First-principles data

| Compound | Case | Method | Remark | log10 of the reactive sticking coefficient at 250 °C |
|---|---|---|---|---|
| TiN (100), bare | reaction [C4H9S]* + Ru(acac)2(CO)2 → [C4H9S]Ru(acac)2(CO)* + CO (Ru(acac)2(CO)2 = bis(acetylacetonato)dicarbonylruthenium) at a full inhibitor layer of butanethiol (bound by BuSH → C4H9S* + ½ H2; 5.6 per nm²), less one molecule per cell,, 1.78 nm² surface unit cell, gas-phase pressure of 10 Pa | transition-state theory on rev-vdW-DF2//r2SCAN+rVV10 | not checked against measurements; a higher saddle may lie on the way; a structure isn't fully relaxed; from a constrained structure, not a true saddle; the products lie above the transition state; the reference layer relaxed to a lower form; with estimated vibrations | -39.3 |
| methylated amorphous SiO2 (a model of SiOCH), with 2.8 Si-CH3 and 1.4 OH per nm² | reaction O-H* + Ru(acac)3 → O-Ru(acac)2* + Hacac (Ru(acac)3 = tris(acetylacetonato)ruthenium) at a full inhibitor layer of (dimethylamino)trimethylsilane (bound by SiMe3(NMe2) + H* → SiC3H9* + C2H7N; 0.7 per nm²), 1.45 nm² cell, gas at 10 Pa | transition-state theory on optB88-vdW//r2SCAN+rVV10 | not checked against measurements; an unconfirmed saddle; one patch of a glass that a learned potential made; the slab may have a lower form; with estimated vibrations | -12.5 |